Computed values

CGe₃Mo₅ (#193) | the RPA on the rivals' mixture (on r²SCAN's orbitals) | ΔE_RPA relative to the competing phase mixture 59 meV atom⁻¹
Ba2TeBr2 (P-3m1) | the RPA on the rivals' mixture (on r²SCAN's orbitals) | ΔE_RPA relative to the competing phase mixture 26 meV atom⁻¹
ErIrP (#109) | the RPA on the rivals' mixture (on r²SCAN's orbitals) | ΔE_RPA relative to the competing phase mixture 69 meV atom⁻¹
Hf₄N₅Nb (#87) | the RPA on the rivals' mixture (on r²SCAN's orbitals) | ΔE_RPA relative to the competing phase mixture 22 meV atom⁻¹
Ga2GeTe (I-42d) | the RPA on the rivals' mixture (on r²SCAN's orbitals) | ΔE_RPA relative to the competing phase mixture -27 meV atom⁻¹
GaHf₄N₂ (#63) | the RPA on the rivals' mixture (on r²SCAN's orbitals) | ΔE_RPA relative to the competing phase mixture 55 meV atom⁻¹
Ba₂BiNbO₆ (#148) | the RPA on the rivals' mixture (on r²SCAN's orbitals) | ΔE_RPA relative to the competing phase mixture 21 meV atom⁻¹
O₈SnZr₃ (#3) | the RPA on the rivals' mixture (on r²SCAN's orbitals) | ΔE_RPA relative to the competing phase mixture 44 meV atom⁻¹
Hf2Se (P63/mmc) | the RPA on the rivals' mixture (on r²SCAN's orbitals) | ΔE_RPA relative to the competing phase mixture -83 meV atom⁻¹
Mg₃S₂Se (#9) | the RPA on the rivals' mixture (on r²SCAN's orbitals) | ΔE_RPA relative to the competing phase mixture 39 meV atom⁻¹
CaLi₂Pt₃ (#191) | the RPA on the rivals' mixture (on r²SCAN's orbitals) | ΔE_RPA relative to the competing phase mixture 41 meV atom⁻¹